Calculated properties

crystal; space group; case; method; lowest zone-center optical phonon frequency (negative if imaginary) [1/cm]
InAl3P2Sb2; C2; on the lattice of InGa3P2Sb2; GGA-PBEsol; 64.45